When the (001) face of pyrite iron(II) disulfide (10.7 Å film) is calculated with PET-OMat-S (machine-learned potential), the surface energy is 0.97 J/m².